Calculated properties

Compound  Space group  Case  Theory  Result
TiSSe  P6$_3$mc, #186  nanosheet, 4L  r2SCAN+rVV10  vacuum work function 5.57 eV
K2Se3  Cmc21  (110) surface, 6.0 Å film  HSE06@PBE  calculated band-gap energy 2.30 eV